{"formula": "pristine (-111) facet of m-HfO2", "case": "surface Hf atom (bonded to 6 O, and to Cl of the adsorbate; 1.4 Å below the adsorbate-free surface's top heavy atom) beside intact adsorbed SiMe3Cl, 0.76 nm⁻² coverage", "xc": "r²SCAN ΔSCF on r²SCAN+rVV10 geometries", "remark": "its lab check passed, but had no case like this; at best metastable, as a reacted form is lower; less sure for a transition metal in a compound", "XPS chemical shift of Hf 4f7/2 from the substrate component [eV]": 0.17, "ΔBE_initial(Hf 4f7/2) vs. substrate peak [eV]": 0.14, "Hf 4f7/2 core-level shift from the substrate line (final-state part only) [eV]": 0.03}
{"formula": "(101) surface of α-cristobalite SiO2 with a single-silanol density of 4.9 nm⁻²", "case": "Hf atom (in C4H15HfN2O3Si; bonded to 3 O and N, and to 2 O of the surface) of the adsorbed product of the step Hf-O-H* + SiH(NMe2)3 → Hf-O-SiH(NMe2)2* + HNMe2 (earlier: HfCl4 binds at O-H and loses Cl as HCl, then H2O replaces the grafted group's Cl with OH, releasing HCl (three times)), 0.61 nm⁻² coverage", "xc": "r²SCAN ΔSCF on r²SCAN+rVV10 geometries", "remark": "not checked against measurements; the product may have lower forms; less sure for a transition metal in a compound", "Hf 4f7/2 XPS peak shift in binding energy, referenced to Hf with 4 bonded Cl neighbours in HfCl4 vapour [eV]": -1.70, "Hf 4f7/2 binding-energy shift excluding final-state relaxation, relative to Hf coordinated to 4 Cl in gaseous HfCl4 [eV]": -1.33, "final-state relaxation contribution to the Hf 4f7/2 chemical shift from hafnium bonded to 4 chlorine atoms in the free HfCl4 molecule [eV]": -0.37}